IrSi [Pnma], N(i), N at its preferred site, with 1 Si and 3 Ir in its coordination shell
functional: DFT-r2SCAN
remark: rough, from a coarse k-mesh
V_rel: 8.6 Å³

perovskite SrTiO3:La,Al (1 La_Sr + 1 Al_Ti per 4 f.u.), lowest-energy configuration found, (110) film under 0% biaxial strain, space group P1, pseudocubic axes with a ≤ b, single domain, constant strain, 0 K
functional: DFT (LDA)
remark: the same calculation in r2SCAN+rVV10 missed its lab check; for one orientation of the dopants; the cell is polar, so this may be a frozen ferroelectric's response; omits the quantum motion that keeps real SrTiO3 non-polar
directionally averaged static relative permittivity εr: 86.2
static relative permittivity along the film normal: 98.5
total (electronic + ionic) dielectric constant along a: 79.7
zero-frequency dielectric constant for E ∥ b: 130
static permittivity εc: 48.9

Ru(C6H6)(chd) adsorbed on Ru(0001) precovered with 5.0 O per nm², 1.59 nm² cell, chd: 1,3-cyclohexadiene
functional: rev-vdW-DF2
remark: this method missed its lab check on clean surfaces
energy of adsorption (negative = exothermic): -1.63 eV
weakening of adsorption relative to the clean surface (positive if weaker): 0.13 eV

perovskite CaTiO3 with 2 Sn for Ti in 8 formula units, one quasi-random cell, stress-free, space group P21, pseudocubic axes a ≤ b ≤ c
functional: DFT (LDA)
remark: the same calculation in PBEsol on the r2SCAN+rVV10 structure missed its lab check
ion-clamped dielectric constant in the a direction: 5.71
optical dielectric constant along the b axis: 5.64
cc component of the high-frequency dielectric tensor ε∞: 5.58

amorphous HfO2 with 6.7 OH per nm², reaction O-[C6H15Si]* + HfCp(NMe2)3 → O-Hf(C5H5)(NMe2)2* + [C6H15Si]NMe2 (HfCp(NMe2)3 = (cyclopentadienyl)tris(dimethylamido)hafnium) at a full inhibitor layer of butyl(dimethylamino)dimethylsilane (bound by SiMe2(nBu)(NMe2) + H* → SiC6H15* + C2H7N; 2.5 per nm²), 1.19 nm² cell
functional: HSE06-D3(BJ)//r2SCAN+rVV10
remark: not checked against measurements; from a constrained structure, not a true saddle; one patch of a glass that a learned potential made
saddle-point energy relative to the isolated reactants: 3.69 eV
Ea from the adsorbed state: 4.51 eV

pristine (101) facet of anatase TiO2, intact adsorbed MoO2Cl2, adsorbed at an areal density of 0.86/nm²
functional: r2SCAN on r2SCAN+rVV10 geometries
remark: partly dissociated, with a bond stretched by over 18%
vacuum level (VL) shift due to the adsorbate, referenced to the adsorbate-free surface: 0.52 eV

clean Au(111) surface, surface Au atom (bonded to 9 Au; level with the surface's top heavy atom; one of 16 alike)
functional: r2SCAN+rVV10
remark: the real surface's full reconstruction is left out
Au-Au bond length (min): 2.90 Å
max. Au-Au bond distance: 2.92 Å

the aqueous cleavage of the Ge-O bond of GeH3-OH by H2O2 (keeping its O-O bond), 3 further explicit waters, etchant at 1 mol/L, an alternative to the lowest path found, associative path
functional: PBE0-D3(BJ)/SMD//B3LYP-D4
remark: this method missed its lab check; rough, as a constrained structure stands in for a saddle
Gibbs free energy barrier at 25 °C (largest rise from the reactants or any preceding minimum): 83.2 kJ/mol

wurtzite Al0.67Sc0.33N in which Zn replaces 4.17% of the cations and O replaces 4.17% of the anions, zero stress, one Al30Sc16Zn2N46O2 special quasirandom structure (SQS), single-domain
functional: DFT-r2SCAN
remark: not checked against measurements
stress-form piezoelectric constant (e33): 2.77 C/m²
stress-form piezoelectric constant (e31): -0.72 C/m²
stress-form piezoelectric constant (e15): -0.22 C/m²
effective piezoelectric stress coefficient e31,f of a clamped film: -2.55 C/m²

OH-terminated amorphous Al2O3 (7.2 OH nm⁻²), full inhibitor layer of imidazole (bound by imidazole → imidazole*), in-plane cell area 1.11 nm², areal density of 1.8 molecules/nm²
functional: transition-state theory on rev-vdW-DF2//r2SCAN+rVV10
remark: r2SCAN+rVV10 missed its lab check on layers' densities and losses; one more molecule would fit; one patch of a glass that a learned potential made; the slab has a lower form
log10 of the rate coefficient for molecular desorption in s⁻¹ at 150 °C: 7.9
log10 of the rate coefficient for molecular desorption in s⁻¹ at 250 °C: 9.7
log10 of the rate coefficient for molecular desorption in s⁻¹ at 350 °C: 10.9
log10 of the rate coefficient for molecular desorption in s⁻¹ at 450 °C: 11.7

reaction Rh(acac)3* → Rh(CH3C(O)CHC(CH2)O)(acac)2* + H* on Rh(111) precovered with 23.5 B per nm², 1.57 nm² cell, acac: acetylacetonate
functional: harmonic transition-state theory on optB88-vdW//rev-vdW-DF2
remark: the same calculation in rev-vdW-DF2 missed its lab check on clean surfaces' barriers; the layer has a lower arrangement that the search missed; the surface itself rearranges; the search may have missed a lower arrangement of the layer
log10 of the reactive sticking probability at 300 °C: -0.2

perovskite-phase SrTiO3 with 1 indium substituted for titanium and 1 hydrogen interstitial for every 8 formula units, zero-stress geometry in P1, lowest-energy atomic arrangement found, axes chosen so that apc ≤ bpc ≤ cpc
functional: r2SCAN+rVV10
remark: this method missed its lab check; the cell is polar, so this may be a frozen ferroelectric's response; omits the quantum motion that keeps real SrTiO3 non-polar
frequency of the soft mode polarized along a: 124 cm⁻¹
frequency of the b-polarised soft phonon: 87 cm⁻¹
frequency of the soft mode polarized along c: 271 cm⁻¹
ratio of the soft-mode dielectric strength to the ionic permittivity along a: 0.13
relative weight of the soft mode in the phonon part of the permittivity (E ∥ b): 0.22
relative weight of the soft mode in the phonon part of the permittivity (E ∥ c): 0.27

the reaction Mo((CH3)3CN)2* → Mo(CH3C(CH2)(CH3)N)((CH3)3CN)* + H* on Mo(110)
functional: optB88-vdW//rev-vdW-DF2
remark: the same calculation in rev-vdW-DF2 missed its lab check; a ligand is bound by another atom than usual
forward barrier Ea,fwd, referenced to the adsorbed reactant: 0.74 eV

half-Heusler MgPdSb [F-43m]
functional: DFT-r2SCAN
remark: not checked against measurements
product of bulk resistivity and electron mean free path, ρ₀λ, for constant mean free path: 11.4 ×10⁻¹⁶ Ω m²

CoCl(CO)⁻(g) → CoCl⁻(g) + CO(g)
functional: ωB97M-V//ωB97X-D3(BJ)
remark: not checked against measurements; unsure, as CCSD(T) disagrees; spin-contaminated
fragmentation energy at 0 K: 1.83 eV

polar orthorhombic (Pca21) HfO2 with Ba on 6.25% of the cation sites and compensating vacancies on 3.12% of the O sites, stress-free, one quasi-random Hf30Ba2O62 cell, single domain, axis 1 the long one and 3 along the polarization as counted from fluorite
functional: DFT-PBEsol
remark: not checked against measurements
piezoelectric coefficient d33: -2.4 pm/V
piezoelectric coefficient d31: -2.5 pm/V
piezoelectric coefficient d32: -3.8 pm/V
piezoelectric coefficient d15: -4.4 pm/V
piezoelectric coefficient d24: 5.3 pm/V
effective d33,f of a film clamped by its substrate, along c: -4.35 pm/V